| Formula | Space group | Method | Formation energy [eV/atom] |
|---|---|---|---|
| Ga5 In1 Sb6 | R3 | PBEsol | -0.10 |